First-principles data

Task: estimate the DFT (PBE) result for the (100) surface of monoclinic CoGe (C2/m) (5.8 Å film).
Answer: work function Φ 4.43 eV

Q: What does DFT (PBE) give for θ-Al2Cu (I4/mcm)?
A: The DOS near EF (about ±0.4 eV) is 0.342 states/eV per atom.